First-principles data

* Y₄Sb₃Bi (space group Pm3̄m), neutral Bi self-interstitial (Biᵢ), 32-atom simulation cell: r2SCAN+rVV10 computed HOMO-LUMO energy gap ΔEHL 0.000 eV
* Al₃InAsSb₃ (space group P1), substitutional S on the As site (S_As), 1 in every 4 substituted: PBEsol computed HOMO-LUMO energy gap ΔEHL 0.000 eV
* Al₄GaB₃P₈ (space group Cm), neutral Ga self-interstitial (Gaᵢ), 32-atom simulation cell: r2SCAN computed HOMO-LUMO energy gap ΔEHL 0.000 eV
* Sn₃ZrS₇Se (space group P3m1), neutral Li interstitial defect (Liᵢ), 36-atom simulation cell: r2SCAN-L computed HOMO-LUMO energy gap ΔEHL 0.000 eV
* inverse perovskite InTi₃N, substitutional Cl on the N site (Cl_N), 25% Cl-doped: HSE06 (remark: doubtful: the cell isn't fully relaxed) computed HOMO-LUMO energy gap ΔEHL 0.000 eV
* Zn₇S₃Se₄ (space group R3m), substitutional Bi on the Se site (Bi_Se) (site 2 of 4), 1 in every 12 substituted: sX-LDA computed HOMO-LUMO energy gap ΔEHL 0.000 eV
* MgSeO4 (space group Pnma), Au substituting for Mg, 1 in 8: PBEsol computed HOMO-LUMO energy gap ΔEHL 0.500 eV
* lithium magnesium silicide (Li₂MgSi) (space group F4̄3m), substitutional Na on the Li site (Na_Li) (next to 4 Li and 4 Si), 1 in every 32 substituted: PBEsol computed HOMO-LUMO energy gap ΔEHL 0.073 eV
* FeCaO₂Cl (space group C2/m), neutral Ca-on-Fe antisite (Ca_Fe), 30-atom simulation cell: HSEsol (remark: not the ground state) computed HOMO-LUMO energy gap ΔEHL 0.689 eV, cell spin magnetic moment 24 μB, maximum site-projected spin moment 4.038 μB
* copper mercury gallium selenide (CuHg₂GaSe₄) (space group I4̄2m), substitutional Na on the Hg site (Na_Hg), 1 in every 8 substituted: PBEsol computed HOMO-LUMO energy gap ΔEHL 0.000 eV
* SnGe₂Si₄ (space group Cm), substitutional Bi on the Sn site (Bi_Sn) (next to 4 Si), 1 in every 6 substituted: LDA computed HOMO-LUMO energy gap ΔEHL 0.000 eV
* gallium arsenide (GaAs), substitutional Sb on the Ga site (Sb_Ga), 12.5% Sb-doped: PBE0 computed HOMO-LUMO energy gap ΔEHL 0.000 eV